PBEsol run on rhombohedral C₂SiW in R3m, neutral missing silicon atom (v_Si), 28-atom supercell, elemental reference states finished: defect formation energy = 3.91 eV
PET-OMat-S (machine-learned potential) run on SrAg2AlSb in I4mm finished: energy of formation = -0.40 eV/atom
TPSS run on rhombohedral CHf₂N in R3̄m, neutral nitrogen antisite on the carbon site (N_C), 28-atom supercell, elemental reference states (remark: doubtful: it includes the strain energy of another functional's geometry) finished: defect formation energy = -1.37 eV
PBE run on tetragonal AsGa₃P₂ in I4̄m2, neutral missing gallium atom (v_Ga) (next to 4 P), 30 atoms per supercell finished: largest spin moment on one atom = 0.058 μB
PBEsol run on trigonal In₂P₃Tl(112̄0) in P3m1, 8.4 Å thick film finished: computed band gap = 0.95 eV
SevenNet-l3i5 (machine-learned potential) run on cooperite (platinum monosulfide), neutral sulfur antisite on the platinum site (S_Pt), Pt-rich chemical potentials, 32 atoms per supercell, biaxial ε∥ = -1% in (001) finished: defect formation energy = 1.92 eV
PBEsol run on SnGeSb2Te5 in Cm, neutral Te vacancy (site 4 of 5), 36-atom cell, from the pure elements finished: defect formation energy = 1.56 eV
vdW-DF-C09 run on 1T-PtSe2 in P-3m1, sheet, 3 layers finished: cleavage energy = 0.51 J/m2
PBE+D3 run on 2H-aluminium phosphide(101̄0), 6.7 Å thick film finished: ionization energy = 5.81 eV
SevenNet-0 (machine-learned potential) run on HfNiPb in F-43m finished: volume = 19.9 Å³/atom
PBE run on NbGe2 in P6222, (0001) surface, 6.8 Å film finished: surface energy = 1.77 J/m2
PBEsol run on rock-salt BaSe in Fm-3m, (001) surface, 13.1 Å film finished: ionization energy = 4.26 eV; vs measured: BaSe (cubic, Fm-3m): ionisation energy 4.7 eV (298 K, photoelectric threshold)
PBE run on monoclinic GST-225(010) in Cm, 12.2 Å thick film finished: mean distance to the nearest neighbour = 2.798 Å, distance between the film's outermost nuclei = 9.881 Å, shortest distance between two atoms = 2.741 Å
LDA run on In5PAs4 in I-4m2, (100) surface, 6.4 Å film finished: ionization energy = 5.07 eV
PET-OMAD-S+D3(BJ) (machine-learned potential) run on 2H-gallium(III) arsenide(101̄0), 13.9 Å thick film finished: surface energy = 0.86 J/m2; vs measured: GaAs (F-43m): surface energy 0.76 J/m² (single crystal, (110) face, double cantilever beam)
MACE-MPA-0+D3(BJ) (machine-learned potential) run on Al2PSb in P3m1, (11-20) surface, 8.2 Å film finished: surface energy = 0.67 J/m2